Simulation summary

With r2SCAN+rVV10, we obtain for UO2Br2·3H2O (space group P21/c) an average Bader charge of U of 3.00 e, an average Bader charge of O of -1.10 e, an average Bader charge of H of 0.63 e and an average Bader charge of Br of -0.62 e.